Relaxed structures from a DFT study of a free-standing (100) film of 8 cation layers cut from anatase (I41/amd) TiO2; 2×1 cell, with 4 HCl taken up on each face per 72 Å² cell

They can include metastable forms, forms that only their symmetry keeps from distorting, and reference structures, such as a clean host or a free molecule. Many lattices were held, and may come from another functional. Learned potentials proposed many of the starting structures, and made any amorphous part.

A film (8 Cl, 8 H, 64 O and 32 Ti atoms), relaxed in r2SCAN+rVV10:
112
Lattice="7.5494 0 0 0 9.5298 0 0 0 32.1" pbc="T T F"
H 0.925 0.308 7.02
H 7.025 0.901 7.01
Cl 5.739 2.603 7.02
Cl 1.85 2.748 7.119
Cl 3.657 9.214 7.102
O 0.028 0.167 7.365
H 3.991 7.007 8.692
H 1.537 4.991 8.755
Cl 0.046 7.281 8.971
Ti 3.773 0.04 9.343
Ti 5.644 2.584 9.304
O 5.657 0.391 9.368
O 1.883 0.48 9.423
O 3.791 2.035 9.401
Ti 1.927 2.427 9.36
Ti 7.484 0.164 9.492
O 7.529 2.056 9.507
O 1.849 4.421 9.467
O 5.642 4.38 9.458
O 3.788 7.565 9.45
O 1.94 2.838 11.314
O 5.635 2.774 11.324
Ti 5.653 4.751 11.253
O 5.669 6.766 11.337
O 3.758 9.127 11.287
O 7.539 9.084 11.269
Ti 1.884 4.803 11.408
O 3.775 5.19 11.355
O 7.544 5.166 11.399
O 1.883 6.763 11.366
Ti 7.541 7.125 11.441
Ti 3.794 7.15 11.382
Ti 3.777 0.015 13.158
Ti 7.544 0.028 13.245
O 1.882 0.414 13.168
O 5.665 0.404 13.176
O 0.004 1.994 13.197
O 3.773 1.989 13.235
Ti 1.896 2.401 13.178
Ti 5.658 2.414 13.155
O 1.888 4.38 13.246
O 5.65 4.366 13.228
O 0.002 7.562 13.233
O 3.783 7.568 13.22
O 1.878 2.796 15.106
O 5.677 2.795 15.108
Ti 5.66 4.782 15.068
O 0 5.184 15.127
O 3.774 5.183 15.122
O 1.888 6.766 15.108
O 5.661 6.764 15.087
Ti 3.776 7.169 15.136
O 3.767 9.148 15.089
O 0.005 9.156 15.094
Ti 1.889 4.784 15.152
Ti 7.548 7.161 15.165
Ti 5.664 2.395 16.934
Ti 0.002 0.017 17.034
Ti 3.773 0.019 16.951
O 1.888 0.417 16.98
O 5.663 0.419 16.976
O 0.001 1.999 17.011
O 3.774 2 16.991
Ti 1.887 2.403 16.965
O 1.895 4.382 17.013
O 5.657 4.389 17.007
O 3.785 7.561 16.995
O 7.535 7.56 16.992
O 1.879 2.8 18.882
O 5.66 2.794 18.868
Ti 1.884 4.777 18.944
Ti 5.666 4.789 18.856
O 3.779 5.176 18.934
O 7.546 5.166 18.925
O 1.888 6.751 18.863
O 5.658 6.756 18.902
Ti 0.004 7.176 18.943
Ti 3.766 7.163 18.923
O 0.013 9.128 18.873
O 3.774 9.143 18.857
Ti 3.777 0.033 20.695
O 1.887 0.421 20.749
O 5.666 0.397 20.704
O 3.778 1.994 20.735
Ti 1.87 2.381 20.72
Ti 5.671 2.356 20.659
O 7.542 1.997 20.763
O 5.67 4.314 20.833
O 1.903 4.358 20.815
O 0.026 7.535 20.775
O 3.72 7.598 20.788
Ti 0.008 9.512 20.847
Ti 5.722 4.923 22.611
O 5.68 6.815 22.594
O 0.018 9.139 22.642
O 3.812 9.181 22.636
O 1.873 2.795 22.652
O 0.002 5.15 22.733
O 3.777 5.238 22.683
O 1.868 6.794 22.699
Ti 3.732 7.186 22.742
Ti 1.883 4.798 22.76
Ti 0.015 7.343 22.793
Cl 5.613 2.511 23.132
H 4.126 0.219 23.348
H 1.672 2.236 23.41
O 5.635 4.928 24.739
Cl 1.996 4.444 25.001
Cl 3.809 7.506 24.983
H 4.74 5.079 25.085
H 6.194 5.659 25.09
Cl 7.47 7.364 25.079
